Computed values

Within PBE0-D3(BJ)//ωB97X-D3(BJ), the gas-phase dissociative ionization e⁻ + TeMe(OtBu) → Te(OtBu) + CH3⁺ + 2 e⁻ (remark: not checked against measurements) is found to have a reaction threshold energy from thermochemistry at 0 K of 12.20 eV.

Within CCSD(T)//ωB97X-D3(BJ), the gas-phase dissociative ionization e⁻ + Mo(EtCp) → Mo + EtCp⁺ + 2 e⁻ (remark: not checked against measurements; a ground state's spin is unsure) is found to have a reaction threshold energy from thermochemistry at 0 K of 10.31 eV.

Within B2GP-PLYP-D3(BJ)//ωB97X-D3(BJ), the gas-phase reaction e + Cr(CO)5(PF3) → PF3⁺ + Cr(CO)5 + 2e (remark: not checked against measurements) is found to have a reaction threshold energy from thermochemistry at 0 K of 13.32 eV.

the gas-phase dissociative ionization e⁻ + Y(NH2)(NEtMe)2 → Y(NEtMe)2 + NH2⁺ + 2 e⁻ was studied in B2GP-PLYP-D3(BJ)//ωB97X-D3(BJ) (remark: not checked against measurements), where its reaction threshold energy from thermochemistry at 0 K equals 15.24 eV.

Within r2SCAN-D4//ωB97X-D3(BJ), the gas-phase ion-pair formation e⁻ + PtMe2(PMe3) → PtMe(PMe3)⁺ + CH3⁻ + e⁻ (remark: not checked against measurements) is found to have a reaction threshold energy from thermochemistry at 0 K of 8.34 eV.

the gas-phase ion-pair formation e⁻ + SbH2(OtBu) → SbH2⁻ + OtBu⁺ (rearranged) + e⁻ was studied in CCSD(T)//ωB97X-D3(BJ) (remark: not checked against measurements), where its reaction threshold energy from thermochemistry at 0 K equals 7.41 eV.

the formation of the ScCl(NiPr2)⁺/Cl⁻ ion pair (cation rearranged) in electron collisions with free ScCl2(NiPr2) molecules was studied in r2SCAN-D4//ωB97X-D3(BJ) (remark: not checked against measurements), where its reaction threshold energy from thermochemistry at 0 K equals 7.35 eV.

the gas-phase dissociative electron attachment e⁻ + TeMePh → TePh + CH3⁻ was studied in PBE0-D3(BJ)//ωB97X-D3(BJ) (remark: not checked against measurements), where its reaction threshold energy from thermochemistry at 0 K equals 2.21 eV.

the gas-phase dissociative electron attachment e⁻ + SnCl3(hfac) → SnCl2(hfac)⁻ + Cl (hfac: hexafluoroacetylacetonato) was studied in B2GP-PLYP-D3(BJ)//ωB97X-D3(BJ) (remark: not checked against measurements), where its reaction threshold energy from thermochemistry at 0 K equals -0.97 eV.

Within B2GP-PLYP-D3(BJ)//ωB97X-D3(BJ), the gas-phase dissociative electron attachment e⁻ + Y(OH)(OiPr)2 → Y(OiPr)2 + OH⁻ (remark: not checked against measurements) is found to have a reaction threshold energy from thermochemistry at 0 K of 3.48 eV.

Within PBE0-D3(BJ)//ωB97X-D3(BJ), the gas-phase dissociative ionization e⁻ + ScCp2(SH) → ScCp2⁺ + SH + 2 e⁻ (remark: not checked against measurements) is found to have a reaction threshold energy from thermochemistry at 0 K of 8.94 eV.

Within PBE0-D3(BJ)//ωB97X-D3(BJ), the gas-phase ion-pair formation e⁻ + SbH(tBu)2 → Sb(tBu)2⁺ + H⁻ + e⁻ (remark: not checked against measurements) is found to have a reaction threshold energy from thermochemistry at 0 K of 9.08 eV.

the gas-phase dissociative ionization e⁻ + Co(NH2)(iPr-amd) → Co(NH2)⁺ + iPr-amd + 2 e⁻ (iPr-amd: N,N'-diisopropylacetamidinato) was studied in ωB97M-V//ωB97X-D3(BJ) (remark: not checked against measurements), where its reaction threshold energy from thermochemistry at 0 K equals 11.25 eV.

Within CCSD(T)//ωB97X-D3(BJ), the gas-phase dissociative ionization e⁻ + BMe3(thf) → BMe2(thf) + CH3⁺ + 2 e⁻ (thf: tetrahydrofuran) (remark: not checked against measurements) is found to have a reaction threshold energy from thermochemistry at 0 K of 14.04 eV.

the gas-phase dissociative ionization e⁻ + CrO2(OiPr)2 → CrO(OiPr)2 + O⁺ + 2 e⁻ was studied in r2SCAN-D4//ωB97X-D3(BJ) (remark: not checked against measurements; the double hybrid and the other functionals disagree), where its reaction threshold energy from thermochemistry at 0 K equals 19.02 eV.

Within PBE0-D3(BJ)//ωB97X-D3(BJ), the gas-phase dissociative ionization e⁻ + MgCp(SiMe3) → Mg(SiMe3)⁺ + Cp + 2 e⁻ (remark: not checked against measurements) is found to have a reaction threshold energy from thermochemistry at 0 K of 9.29 eV.

Within B2GP-PLYP-D3(BJ)//ωB97X-D3(BJ), the gas-phase ion-pair formation e⁻ + LaCl2(OEt) → LaCl2⁺ + OEt⁻ + e⁻ (remark: not checked against measurements) is found to have a reaction threshold energy from thermochemistry at 0 K of 9.31 eV.

Within CCSD(T)//ωB97X-D3(BJ), the gas-phase dissociative electron attachment e⁻ + La(NH2)(NMe2)2 → La(NMe2)2 + NH2⁻ (remark: not checked against measurements) is found to have a reaction threshold energy from thermochemistry at 0 K of 3.19 eV.

the gas-phase dissociative ionization of the Pt(CO)2–pyridine complex to the pyridine radical cation, neutral Pt(CO)2 and 2 electrons (py: pyridine) was studied in PBE0-D3(BJ)//ωB97X-D3(BJ) (remark: not checked against measurements), where its reaction threshold energy from thermochemistry at 0 K equals 9.60 eV.

the gas-phase ion-pair formation e⁻ + Pt(CO)3(CNMe) → Pt(CO)2(CNMe)⁻ + CO⁺ + e⁻ (CNMe: methyl isocyanide) was studied in B2GP-PLYP-D3(BJ)//ωB97X-D3(BJ) (remark: not checked against measurements), where its reaction threshold energy from thermochemistry at 0 K equals 13.94 eV.

the gas-phase dissociative ionization e⁻ + HiPr-fmd → (CH3)2CHNCHNH⁺ (rearranged) + iPr + 2 e⁻ (parent molecule: N,N'-diisopropylformamidine) was studied in CCSD(T)//ωB97X-D3(BJ), where its reaction threshold energy from thermochemistry at 0 K equals 9.28 eV.

Within r2SCAN-D4//ωB97X-D3(BJ), the gas-phase dissociative ionization e⁻ + LaCl2(OtBu) → LaCl2 + OtBu⁺ (rearranged) + 2 e⁻ (remark: not checked against measurements) is found to have a reaction threshold energy from thermochemistry at 0 K of 10.79 eV.

Within CCSD(T)//ωB97X-D3(BJ), the gas-phase dissociative ionization e⁻ + AlCl2(OtBu) → AlCl(OtBu)⁺ (rearranged) + Cl + 2 e⁻ (remark: not checked against measurements) is found to have a reaction threshold energy from thermochemistry at 0 K of 12.04 eV.

the gas-phase dissociative ionization e⁻ + WCl5(NMe3) → WCl5 + NMe3⁺ + 2 e⁻ was studied in r2SCAN-D4//ωB97X-D3(BJ) (remark: not checked against measurements), where its reaction threshold energy from thermochemistry at 0 K equals 8.46 eV.

Within r2SCAN-D4//ωB97X-D3(BJ), the gas-phase dissociative electron attachment e⁻ + Mn(EtCp)(OH) → Mn(OH)⁻ + EtCp (remark: not checked against measurements) is found to have a reaction threshold energy from thermochemistry at 0 K of 2.26 eV.

Within r2SCAN-D4//ωB97X-D3(BJ), fragmentation of the vapor-phase Pt(CO)3(py) complex on electron capture into a Pt(CO)3⁻ ion and a pyridine molecule (py: pyridine) (remark: not checked against measurements) is found to have a reaction threshold energy from thermochemistry at 0 K of -1.19 eV.

Within B2GP-PLYP-D3(BJ)//ωB97X-D3(BJ), the gas-phase ion-pair formation e⁻ + TeCl(SMe) → TeCl⁻ + SMe⁺ (rearranged) + e⁻ (remark: not checked against measurements) is found to have a reaction threshold energy from thermochemistry at 0 K of 7.84 eV.

Within ωB97M-V//ωB97X-D3(BJ), the gas-phase dissociative ionization e⁻ + NbCl4(OiPr) → NbCl3(OiPr)⁺ + Cl + 2 e⁻ (remark: not checked against measurements) is found to have a reaction threshold energy from thermochemistry at 0 K of 10.03 eV.

the gas-phase dissociative ionization e⁻ + Ni(vtms)(CO)3 → Ni(vtms)(CO)2 + CO⁺ + 2 e⁻ (vtms: vinyltrimethylsilane) was studied in r2SCAN-D4//ωB97X-D3(BJ) (remark: not checked against measurements), where its reaction threshold energy from thermochemistry at 0 K equals 14.77 eV.

the gas-phase ion-pair formation e⁻ + Co(C2Me2)(CO)2(NO) → Co(CO)2(NO)⁻ + MeC≡CMe⁺ + e⁻ (C2Me2: 2-butyne) was studied in r2SCAN-D4//ωB97X-D3(BJ) (remark: not checked against measurements), where its reaction threshold energy from thermochemistry at 0 K equals 8.20 eV.

the gas-phase dissociative electron attachment e⁻ + MgCp(SiH3) → MgCp⁻ + SiH3 was studied in B2GP-PLYP-D3(BJ)//ωB97X-D3(BJ) (remark: not checked against measurements), where its reaction threshold energy from thermochemistry at 0 K equals 1.65 eV.

Within ωB97M-V//ωB97X-D3(BJ), the gas-phase dissociative ionization e⁻ + ZrCl3(SMe) → ZrCl3 + SMe⁺ (rearranged) + 2 e⁻ (remark: not checked against measurements) is found to have a reaction threshold energy from thermochemistry at 0 K of 11.37 eV.